Crystal, System, Theory, Remark, Base-10 logarithm of the uptake rate on Ru(0001) relative to SiO₂ at 150 °C, Base-10 logarithm of the uptake rate on Ru(0001) relative to SiO₂ at 250 °C, Base-10 logarithm of the uptake rate on Ru(0001) relative to SiO₂ at 350 °C
bare Ru(0001) versus amorphous SiO2 with 4.1 OH per nm², "initial uptake of tetrakis(dimethylamido)molybdenum with no inhibitor, precursor at 10 Pa", transition-state theory on rev-vdW-DF2//r²SCAN+rVV10 (no better than guessing on published processes), "this method missed its lab check on sticking probabilities; first steps on ideal surfaces, not a film's selectivity; one patch of a glass that a learned potential made; the slab has a lower form; this approach missed its lab check on selectivity; uptake on Ru(0001) may be too high; uptake on SiO2 may be too high", 0.0, 0.0, 0.0